Calculated properties

| crystal | space group | system | functional | remark | result | experiment |
|---|---|---|---|---|---|---|
| SrLaIr₂P₂ (strontium lanthanum iridium phosphide) | P3̄m1 | - | PBEsol+SOC | - | N(E) within ~0.2 eV of EF 0.751 states/eV per atom | - |
| Ga1 In4 P2 Sb3 | R3m | +2% biaxial strain in the (0001) plane, other dimensions held | SevenNet-l3i5+D3(BJ) (machine-learned potential) | without LO-TO splitting | highest Γ-point phonon frequency 342 1/cm | - |
| ErPt5 | P6/mmm | - | DFT-HSE06 | - | calculated energy gap 0.00 eV | - |
| Cu₂Sb (copper antimonide) | Fm3̄m | - | DFT-r2SCAN | - | density 7.588 g/cm3; avg. NN distance rNN 2.605 Å; lattice parameter a 6.017 Å; mean bond length between the Cu site and its 4 nearest neighbours 2.605 Å | Cu2Sb (P4/nmm): density 8.339 g/cm³ |
| intermetallic IrRh₂Pt | I4̄m2 | - | SevenNet-l3i5 (machine-learned potential) | - | Voigt–Reuss–Hill shear modulus 99.18 GPa; Young's modulus (Voigt–Reuss–Hill average) 267.4 GPa; elastic stiffness c11 372.2 GPa; elastic stiffness c12 244.4 GPa; elastic stiffness c13 256.4 GPa; elastic stiffness c33 380.0 GPa | - |
| PNO | P-4 | - | PBEsol+D3 | - | calculated min. direct gap 4.697 eV | - |
| intermetallic VCuGa₂ | P4/mmm | - | PET-OMAD-S (machine-learned potential) | - | volume per atom 13.2 Å³ per atom | - |
| Ba₂SnO₄ (barium tin oxide) | Fddd | - | DFT-PBEsol | - | CBM effective mass 0.40 m_e | - |